{"compound": "Pb2SSe", "space_group": "P3m1", "system": "(11-20) surface plane, 7.6 Å thick film", "method": "PBEsol", "mean nearest-neighbour distance [Å]": 2.731, "film thickness (nucleus to nucleus) [Å]": 5.096, "minimum interatomic distance [Å]": 2.657}
{"compound": "In2NS", "space_group": "R-3m", "system": "neutral antisite sulfur on the nitrogen sublattice, 28-site supercell", "method": "PBE+D3", "mean density of states in a window of roughly ±0.4 eV centred on E_F [states/eV per atom]": 0.259}
{"compound": "S", "space_group": "P3121", "system": "As substituting for S, under +1.5% of biaxial strain in the (0001) plane, 1 in 24", "method": "LDA", "calculated largest E_g near the Fermi energy [eV]": 0.996, "calculated electronic gap between occupied and empty levels [eV]": 0.081, "expt.": "undoped S (Fddd): band gap = 2.6 eV (300 K)"}
{"compound": "PtZrS2Se2", "space_group": "Pm", "system": "two-dimensional structure, 2L", "method": "PBE0@PBE", "calculated energy band gap [eV]": 1.9}
{"compound": "NiPtSi2", "space_group": "Pm", "system": "germanium substituting for silicon (next to 2 Ni, 4 Pt and 5 Si), with 16.7% germanium", "method": "r²SCAN", "lattice parameter along the a axis [Å]": 4.868, "b-axis lattice constant [Å]": 3.327, "cell length c [Å]": 9.840, "mean dopant-site bond length (CN = 11) [Å]": 2.726, "change in cell volume per atom [%]": 1.937}
{"compound": "VNb", "system": "(010) slab, slab thickness ca. 14 Å, Miller indices {110} in the underlying cubic lattice, Cr substitution at the outermost V positions", "method": "PBE", "mean nearest-neighbour distance [Å]": 2.622, "height difference Δz between the highest and lowest atoms [Å]": 11.55, "d_NN between a substituted site and the rest of the film [Å]": 2.519}
{"compound": "SnSiO4", "space_group": "Pmn21", "system": "(100) surface, 8.9 Å film", "method": "PBE+D3(BJ)", "electron affinity (EA) [eV]": 5.7}
{"compound": "Ga2AuBi3", "space_group": "P6/mmm", "system": "(11-20) surface, 8.2 Å film", "method": "PBEsol", "remark": "doubtful", "mean density of states in a window of roughly ±0.2 eV centred on E_F [states/eV per atom]": 0.401}
{"compound": "LaCuSi", "space_group": "P63/mmc", "system": "Ga substituting for Si, 1 in 8", "method": "PBEsol", "mean density of states in a window of roughly ±0.4 eV centred on E_F [states/eV per atom]": 0.702}
{"compound": "α-SnS", "space_group": "Pnma", "system": "sheet, 3 layers", "method": "rVV10", "mean nearest-neighbour distance [Å]": 2.658, "height difference Δz between the highest and lowest atoms [Å]": 14.43, "average layer spacing d_avg [Å]": 5.758}
{"compound": "AlAsN2O", "space_group": "Cc", "system": "mercury substituting for aluminum, 1 of 6 replaced", "method": "r²SCAN+D3(BJ)-ATM", "total spin moment m_s of the cell [μ_B]": 1, "highest spin moment of any atom [μ_B]": 0.299}
{"compound": "In2Ga3As5", "space_group": "Cm", "system": "neutral As vacancy (site 2 of 5), 30-atom cell", "method": "PBE", "average outward displacement of the defect's nearest neighbors [Å]": -0.263, "maximum atomic displacement in the host lattice [Å]": 0.464}